Simulation summary

harmonic transition-state theory on RPBE//rev-vdW-DF2 run on the reaction CH3CH2I* → CH2CH2I* + H* on Ir(111) precovered with 1.9 hfac per nm², 1.61 nm² cell, hfac: hexafluoroacetylacetonate finished: log10(k_rev/s⁻¹) at 300 °C, per site at unit coverages = 7.3
harmonic transition-state theory on RPBE//rev-vdW-DF2 run on the reaction Al(N(CH3)2)3Cl* → Al(N(CH3)2)3* + Cl* on Al/Cu-terminated θ-CuAl2(101) finished: log10(k_rev/s⁻¹) at 300 °C, per site at unit coverages = 3.9